formula & system & theory & remark & result \\
\hline
a-HfO2 with a surface OH coverage of 6.7 per nm² & tetrakis(dimethylamido)hafnium adsorbed on a full inhibitor layer of pinacolborane (bound by HBpin + H* → BC6H12O2* + H2; 3.3 per nm²), less one molecule per cell,, supercell area of 1.19 nm² & r²SCAN+rVV10 & one patch of a glass that a learned potential made & nearest molecule-to-surface H-H distance 2.12 Å; height of the precursor's Hf relative to the undisturbed layer's topmost non-H atom -0.1 Å; adsorbate net charge from Bader analysis 0.01 e \\
bare Ru(0001) & H2O adsorbed on a full inhibitor layer of 1-hexyne (bound by BuCCH → C6H9* + ½ H2; 6.3 per nm²), 1.57 nm² cell & r²SCAN+rVV10 & - & nearest molecule-to-surface H-H distance 2.04 Å; adsorbate net charge from Bader analysis -0.01 e \\
clean (111) surface of copper & H2O adsorbed on a full inhibitor layer of 1,3-dimethylimidazol-2-ylidene (bound by IMe → C5H7N2* + ½ H2; 3.4 per nm²), supercell area of 1.48 nm² & r²SCAN+rVV10 & - & nearest molecule-to-surface H-H distance 1.87 Å; adsorbate net charge from Bader analysis -0.04 e \\
TiN(111):NH (one NH in each N site of the next layer to grow) & tetrakis(ethylmethylamido)hafnium adsorbed, supercell area of 1.47 nm² & r²SCAN+rVV10 & - & nearest molecule-to-surface H-H distance 2.02 Å; adsorbate net charge from Bader analysis 0.00 e \\
Si(100)-(2×1), with one H on each dimer atom, carrying the product of Si-H* + RuCp2 → Si-Ru(C5H5)* + CpH & H2 adsorbed, supercell area of 1.18 nm² & r²SCAN+rVV10 & - & nearest molecule-to-surface H-H distance 2.77 Å \\
amorphous Ta2O5 with 4.7 OH per nm² after the reaction O-H* + MoO2(acac)2 → O-MoO2(acac)* + Hacac & H2 adsorbed, supercell area of 1.27 nm² & r²SCAN+rVV10 & one patch of a glass that a learned potential made; the precursor's own reaction is doubtful; the reference surface relaxed to a lower form; the slab has a lower form & nearest molecule-to-surface H-H distance 2.15 Å; adsorbate net charge from Bader analysis 0.01 e \\
clean (110) surface of molybdenum & H2 adsorbed on a full inhibitor layer of pivalic acid (bound by tBuCOOH → C5H9O* + O* + ½ H2; 2.6 per nm²), supercell area of 1.54 nm² & r²SCAN+rVV10 & - & nearest molecule-to-surface H-H distance 2.48 Å; adsorbate net charge from Bader analysis 0.00 e \\